Calculations on a Zn atom (bonded to 4 O; 3.59 Å from the defect) at an O vacancy holding one H (charge +1; as H on metal; the missing O was bonded to 2 Ga and 1 Zn; nearest metals Zn at 1.9 Å, Ga at 1.9 Å, Ga at 1.9 Å, Ga at 3.2 Å and Ga at 3.4 Å) in amorphous indium gallium zinc oxide with an atomic ratio of In:Ga:Zn = 1:1:4 with r2SCAN (remark: such values missed their lab check; a learned potential made the glass) yield a zinc-67 quadrupolar coupling C_Q of -18.1 MHz and an electric field gradient asymmetry parameter of 0.26.
With HSE06 on r2SCAN geometries, we obtain for a Zn atom (bonded to 4 O; to 3 O without the defect; 3.88 Å from the defect) at an O vacancy holding one H (charge -1; as H on metal; the missing O was bonded to 1 Ga and 2 Zn; nearest metals Ga at 1.5 Å, Zn at 1.7 Å, Zn at 1.8 Å, Zn at 2.7 Å and Ga at 3.3 Å) in amorphous indium gallium zinc oxide with an atomic ratio of In:Ga:Zn = 1:3:6 (remark: such values missed their lab check; a learned potential made the glass; metals trap two of the electrons, and in HSE06 such forms are almost never as stable as charge +1) a zinc-67 quadrupolar coupling C_Q of 27.9 MHz.
With r2SCAN, we obtain for a Zn atom (bonded to 4 O; to 5 O without the defect; 2.10 Å from the defect) at an O vacancy (charge +2; the missing O was bonded to 1 In, 1 Ga and 1 Zn; nearest metals Ga at 2.1 Å, Zn at 2.1 Å, In at 2.3 Å, In at 3.7 Å and In at 3.8 Å) in amorphous indium gallium zinc oxide with an atomic ratio of In:Ga:Zn = 2:1:1 (remark: such values missed their lab check; a learned potential made the glass; the sign means little, as η is near 1) a zinc-67 quadrupolar coupling C_Q of -17.2 MHz and an electric field gradient asymmetry parameter of 0.92.
Calculations on a Zn atom (bonded to 4 O; 3.02 Å from the defect) at interstitial H (charge -1; as a hydroxyl; nearest metals Ga at 2.3 Å, Zn at 2.5 Å, Ga at 2.7 Å, Ga at 2.8 Å and Zn at 3.0 Å) in low-density a-InGaZnO4 model with ρ = 4.75 g·cm⁻³ with LAK on r2SCAN geometries (remark: such values missed their lab check; a learned potential made the glass; it may ionize in a larger cell; metals trap two of the electrons, and in HSE06 such forms are almost never as stable as charge +1; includes a lasting rearrangement of the glass) yield a zinc-67 quadrupolar coupling C_Q of -28.1 MHz.
With r2SCAN with semicore states, we obtain for a Zn atom (bonded to 4 O at 1.93 to 2.04 Å) (the lower in coupling of 2 such) in amorphous InZnO_x (In/Zn = 1/3) (quenched structure 4, no defects) (remark: such values missed their lab check; a learned potential made the glass) a zinc-67 quadrupolar coupling C_Q of 19.2 MHz.
With LAK on r2SCAN geometries, we obtain for a Zn atom (bonded to 3 O and 1 H; to 4 O without the defect; 1.78 Å from the defect) at an O vacancy holding one H (charge -1; as H on metal; the missing O was bonded to 2 In and 1 Zn; nearest metals In at 1.6 Å, In at 1.8 Å, Zn at 2.3 Å, In at 3.2 Å and In at 3.3 Å) in amorphous InZnO_x (In/Zn = 1/1) (remark: such values missed their lab check; a learned potential made the glass; the structure isn't a minimum in HSE06; it may ionize in a larger cell; metals trap two of the electrons, and in HSE06 such forms are almost never as stable as charge +1) a zinc-67 quadrupolar coupling C_Q of 30.5 MHz.
Calculations on a Zn atom (bonded to 4 O at 1.91 to 2.06 Å) in amorphous indium gallium zinc oxide with an atomic ratio of In:Ga:Zn = 1:3:2 (quenched structure 4, no defects) with HSE06 on r2SCAN geometries (remark: such values missed their lab check; a learned potential made the glass) yield a zinc-67 quadrupolar coupling C_Q of 22.2 MHz.
With HSE06 on r2SCAN geometries, we obtain for a Zn atom (neighbours O at 1.89, 1.91 and 1.97 Å; nearest metal In at 2.92 Å; 2.59 Å from the defect) at an O vacancy (charge +2; the missing O was bonded to 1 In and 3 Zn; nearest metals Zn at 2.2 Å, Zn at 2.6 Å, In at 2.7 Å, Zn at 2.7 Å and Zn at 3.3 Å) in amorphous indium gallium zinc oxide with an atomic ratio of In:Ga:Zn = 3:1:1 (remark: such values missed their lab check; a learned potential made the glass) a zinc-67 quadrupolar coupling C_Q of 47.8 MHz and an electric field gradient asymmetry parameter of 0.55.
Calculations on a Zn atom (bonded to 4 O; to 5 O without the defect; 3.51 Å from the defect) at an O vacancy (charge 0; the missing O was bonded to 1 In, 2 Ga and 1 Zn; nearest metals Ga at 1.6 Å, In at 1.6 Å, Zn at 1.9 Å, Ga at 3.2 Å and Ga at 3.2 Å) in amorphous In-Ga-Zn oxide (In:Ga:Zn = 1:2:1) with LAK on r2SCAN geometries (remark: such values missed their lab check; a learned potential made the glass; includes a lasting rearrangement of the glass; the sign means little, as η is near 1) yield a zinc-67 quadrupolar coupling C_Q of 26.1 MHz.
Calculations on a Zn atom (neighbours O at 1.90, 1.98 and 2.03 Å; H at 1.82 Å; nearest metal Zn at 3.02 Å; 1.82 Å from the defect) at an O vacancy holding one H (charge +1; as H on metal; the missing O was bonded to 2 In and 2 Zn; nearest metals Zn at 1.8 Å, Zn at 1.9 Å, In at 2.0 Å, In at 2.6 Å and In at 3.7 Å) in amorphous indium gallium zinc oxide with an atomic ratio of In:Ga:Zn = 4:2:3 with HSE06 on r2SCAN geometries (remark: such values missed their lab check; a learned potential made the glass) yield a zinc-67 quadrupolar coupling C_Q of 24.4 MHz and an electric field gradient asymmetry parameter of 0.55.
With r2SCAN, we obtain for a Zn atom (bonded to 4 O; 3.62 Å from the defect) at an O vacancy holding one H (charge -1; as H on metal; the missing O was bonded to 2 In and 2 Zn; nearest metals Zn at 2.0 Å, In at 2.1 Å, In at 2.3 Å, Zn at 2.4 Å and Ga at 2.7 Å) in amorphous indium gallium zinc oxide with an atomic ratio of In:Ga:Zn = 2:1:2 (remark: such values missed their lab check; a learned potential made the glass; it may ionize in a larger cell; metals trap two of the electrons, and in HSE06 such forms are almost never as stable as charge +1; the sign means little, as η is near 1) a zinc-67 quadrupolar coupling C_Q of 28.9 MHz and an electric field gradient asymmetry parameter of 0.92.
With LAK on r2SCAN geometries, we obtain for a Zn atom (bonded to 4 O; to 5 O without the defect; 2.26 Å from the defect) at an O vacancy holding two H (charge +2; as one H on metal and a hydroxyl; the missing O was bonded to 2 In and 1 Zn; nearest metals In at 2.0 Å, In at 2.1 Å, Zn at 2.3 Å, In at 3.2 Å and Zn at 3.3 Å) in amorphous indium gallium zinc oxide with an atomic ratio of In:Ga:Zn = 5:1:3 (remark: such values missed their lab check; a learned potential made the glass) a zinc-67 quadrupolar coupling C_Q of -27.6 MHz.
Calculations on a Zn atom (bonded to 4 O; 3.18 Å from the defect) at an O vacancy (charge +2; the missing O was bonded to 2 In and 2 Zn; nearest metals In at 2.0 Å, Zn at 2.4 Å, In at 2.5 Å, Zn at 3.2 Å and Zn at 3.3 Å) in amorphous In-Ga-Zn oxide (In:Ga:Zn = 1:1:2) with LAK on r2SCAN geometries (remark: such values missed their lab check; a learned potential made the glass; includes a lasting rearrangement of the glass) yield a zinc-67 quadrupolar coupling C_Q of -10.6 MHz.
With r2SCAN with semicore states, we obtain for a Zn atom (bonded to 4 O at 1.86 to 2.19 Å) in amorphous indium gallium zinc oxide with an atomic ratio of In:Ga:Zn = 5:1:6 (quenched structure 1, no defects) (remark: such values missed their lab check; a learned potential made the glass) a zinc-67 quadrupolar coupling C_Q of 38.1 MHz.
With r2SCAN, we obtain for a Zn atom (bonded to 4 O; 2.19 Å from the defect) at an O vacancy (charge +2; the missing O was bonded to 3 In and 2 Zn; nearest metals Zn at 2.2 Å, In at 2.4 Å, In at 2.4 Å, Zn at 2.4 Å and In at 2.6 Å) in amorphous InZnO_x (In/Zn = 1/2) (remark: such values missed their lab check; a learned potential made the glass; the sign means little, as η is near 1) a zinc-67 quadrupolar coupling C_Q of -12.1 MHz and an electric field gradient asymmetry parameter of 0.98.
With LAK on r2SCAN geometries, we obtain for a Zn atom (bonded to 4 O; 3.60 Å from the defect) at an O vacancy (charge 0; the missing O was bonded to 1 In and 2 Ga; nearest metals Ga at 1.4 Å, Ga at 1.7 Å, In at 2.3 Å, Ga at 3.5 Å and Zn at 3.6 Å) in amorphous indium gallium zinc oxide with an atomic ratio of In:Ga:Zn = 2:3:1 (remark: such values missed their lab check; a learned potential made the glass) a zinc-67 quadrupolar coupling C_Q of 19.4 MHz.
Calculations on a Zn atom (bonded to 4 O at 1.91 to 2.09 Å) in amorphous GaZnO_x (Ga/Zn = 2/1) (quenched structure 1, no defects) with r2SCAN (remark: such values missed their lab check; a learned potential made the glass) yield a zinc-67 quadrupolar coupling C_Q of 27.2 MHz and an electric field gradient asymmetry parameter of 0.34.